crystal	space group	system	method	result
ScSi2NbTe8	Cm	-2.25% uniaxial strain along [010]	DFT (PBEsol)	maximum first-shell Si–neighbour separation r_max 2.729 Å
CoPdNi2Si8	Cm	-0.8% (010) biaxial strain	r2SCAN meta-GGA	maximum first-shell Si–neighbour separation r_max 2.934 Å; relative change in the (010) interplanar spacing 0.671 %
Ge2Si5	Cm	at 3 gigapascals	DFT (PBEsol)	maximum first-shell Si–neighbour separation r_max 2.385 Å; ΔV/V0 -3.161 %
SnGe4Si7	Cm	+0.75% uniaxial deformation along [010]	r2SCAN meta-GGA	maximum first-shell Si–neighbour separation r_max 2.540 Å; mean ε_trans -0.147 %
ZrTi3Si4	Pm	-0.75% (001) biaxial strain	DFT (PBEsol)	maximum first-shell Si–neighbour separation r_max 2.848 Å; relative change in the (001) interplanar spacing 0.666 %
CoNi7Ge4Si4	Pm	+1% (010) biaxial strain	r2SCAN meta-GGA	maximum first-shell Si–neighbour separation r_max 2.723 Å; relative change in the (010) interplanar spacing -1.595 %
TiVGe2Si2	F222	+0.8% uniaxial deformation along [100]	DFT (PBE)	maximum first-shell Si–neighbour separation r_max 2.831 Å; mean ε_trans -0.125 %
PtNiSi2	Pmn2_1	-2.4% (001) biaxial strain	DFT-LDA	maximum first-shell Si–neighbour separation r_max 2.669 Å; relative change in the (001) interplanar spacing 2.738 %
FeB-type TiSi	Pnma	-2.4% biaxial strain in the (100) plane	DFT (PBE)	maximum first-shell Si–neighbour separation r_max 2.780 Å; relative change in the (100) interplanar spacing 2.271 %
Zn4SiGe3N8	P1	-1.2% uniaxial deformation along [010]	r2SCAN meta-GGA	maximum first-shell Si–neighbour separation r_max 1.775 Å; mean ε_trans 0.296 %
La2HgPbSi2	Imm2	-	DFT (PBEsol)	maximum first-shell Si–neighbour separation r_max 2.640 Å
SnSi7Ge8	Pm	-1% (100) biaxial strain	DFT (PBEsol)	maximum first-shell Si–neighbour separation r_max 2.431 Å; relative change in the (100) interplanar spacing 0.645 %
W3Mo2Si10	C2/m	-1% uniaxial deformation along [001]	DFT (PBEsol)	maximum first-shell Si–neighbour separation r_max 2.626 Å; mean ε_trans 0.189 %
TiSiO4	Cmmm	+1.6% uniaxial strain along [100]	DFT (PBE)	maximum first-shell Si–neighbour separation r_max 1.862 Å; mean ε_trans -0.240 %
CoPd3Si4	Pm	-2.4% (001) biaxial strain	DFT (PBEsol)	maximum first-shell Si–neighbour separation r_max 2.762 Å; relative change in the (001) interplanar spacing 2.624 %
Pt7NiGeSi7	Pm	+2.4% uniaxial deformation along [010]	DFT (PBE)	maximum first-shell Si–neighbour separation r_max 2.961 Å; mean ε_trans -0.846 %
Ba2Si3Ge	Imm2	-1.5% uniaxial strain along [010]	DFT (PBEsol)	maximum first-shell Si–neighbour separation r_max 2.568 Å; mean ε_trans 0.458 %
SnSiO4	Cmmm	+1.6% uniaxial deformation along [100]	DFT (PBEsol)	maximum first-shell Si–neighbour separation r_max 1.857 Å; mean ε_trans -0.326 %
GeSiCSn	Cm	+3% (001) biaxial strain	DFT (PBE)	maximum first-shell Si–neighbour separation r_max 2.083 Å; relative change in the (001) interplanar spacing -1.962 %
GeSi4	C2/m	+2% uniaxial deformation along [010]	DFT (PBE)	maximum first-shell Si–neighbour separation r_max 2.427 Å; mean ε_trans -0.398 %
SiGe	C2/c	at 1.5 GPa	r2SCAN meta-GGA	maximum first-shell Si–neighbour separation r_max 2.388 Å; ΔV/V0 -1.692 %
Pt2GeSi	Pmc2_1	+0.75% uniaxial deformation along [010]	DFT-LDA	maximum first-shell Si–neighbour separation r_max 2.935 Å; mean ε_trans -0.256 %
PdNiSi2	Pmn2_1	+3% uniaxial deformation along [001]	DFT-LDA	maximum first-shell Si–neighbour separation r_max 2.671 Å; mean ε_trans -1.049 %
Ni8Ge3Si5	Cm	-2.4% uniaxial deformation along [010]	DFT (PBEsol)	maximum first-shell Si–neighbour separation r_max 2.725 Å; mean ε_trans 1.067 %